Calculated properties

[r2SCAN meta-GGA] Y3MgO (space group Pm-3m): average Y vibrational frequency ωav = 132 cm⁻¹, average Mg vibrational frequency ωav = 216 cm⁻¹, average O vibrational frequency ωav = 318 cm⁻¹
[r2SCAN meta-GGA] Rb2BiMoO4(PO4) (space group Ibca): average Rb vibrational frequency ωav = 77 cm⁻¹, average Bi vibrational frequency ωav = 98 cm⁻¹, average Mo vibrational frequency ωav = 284 cm⁻¹, average P vibrational frequency ωav = 627 cm⁻¹, average O vibrational frequency ωav = 437 cm⁻¹
[r2SCAN meta-GGA] In2IrO6 (space group Pnnm): average phonon frequency ⟨ω⟩ = 354 cm⁻¹, ΘD from the first moment of the phonon DOS = 678 K, width of the largest phonon bandgap = 47 cm⁻¹, zero-point energy (ZPE) = 65.8 meV per atom, gravimetric heat capacity at constant volume (298 K) = 0.331 J/(g K)
[r2SCAN+U] MnTi2SbO8 (space group Cmmm): average Mn vibrational frequency ωav = 287 cm⁻¹, average Ti vibrational frequency ωav = 293 cm⁻¹, average Sb vibrational frequency ωav = 231 cm⁻¹, average O vibrational frequency ωav = 454 cm⁻¹
[r2SCAN+rVV10] BiInS (space group C2/m): average Bi vibrational frequency ωav = 79 cm⁻¹, average In vibrational frequency ωav = 112 cm⁻¹, average S vibrational frequency ωav = 217 cm⁻¹
[r2SCAN+rVV10] BaCaMgAs2 (space group Cmc2_1): average Ba vibrational frequency ωav = 81 cm⁻¹, average Ca vibrational frequency ωav = 175 cm⁻¹, average Mg vibrational frequency ωav = 239 cm⁻¹, average As vibrational frequency ωav = 135 cm⁻¹
[r2SCAN+rVV10] thallium tetrathiophosphate (space group Pnma): average Tl vibrational frequency ωav = 44 cm⁻¹, average P vibrational frequency ωav = 394 cm⁻¹, average S vibrational frequency ωav = 218 cm⁻¹
[r2SCAN meta-GGA] praseodymium pentaphosphide (space group P2_1/m): average Pr vibrational frequency ωav = 110 cm⁻¹, average P vibrational frequency ωav = 295 cm⁻¹
[r2SCAN meta-GGA] Bi(SeO3)Cl (space group Pnma): average Bi vibrational frequency ωav = 91 cm⁻¹, average Se vibrational frequency ωav = 246 cm⁻¹, average Cl vibrational frequency ωav = 130 cm⁻¹, average O vibrational frequency ωav = 414 cm⁻¹
[r2SCAN+rVV10] C14H10O6U (space group C2/m): average U vibrational frequency ωav = 136 cm⁻¹, average H vibrational frequency ωav = 1665 cm⁻¹, average C vibrational frequency ωav = 866 cm⁻¹, average O vibrational frequency ωav = 462 cm⁻¹
[r2SCAN+U] Ba2Sr2Fe4O11 (space group Cmmm): average phonon frequency ⟨ω⟩ = 282 cm⁻¹, ΘD from the first moment of the phonon DOS = 541 K, width of the largest phonon bandgap = 0 cm⁻¹, zero-point energy (ZPE) = 52.4 meV per atom, gravimetric heat capacity at constant volume (298 K) = 0.470 J/(g K)
[r2SCAN meta-GGA] Lu6Ge4O17 (space group P2/c): average Lu vibrational frequency ωav = 135 cm⁻¹, average Ge vibrational frequency ωav = 309 cm⁻¹, average O vibrational frequency ωav = 458 cm⁻¹